{"compound": "NbSi₂ (niobium disilicide)", "space_group": "P6₂22, No. 180", "system": "migration of the O interstitial, fastest direction, in the (001) plane, at 1 bar O₂, assuming a dilute solution and no compound formation", "method": "r²SCAN + harmonic transition-state theory", "remark": "not checked against measurements; reaching this path from the most stable site may cost more", "log₁₀[Φ/(atoms m⁻¹ s⁻¹)] at 800 °C": 16.5}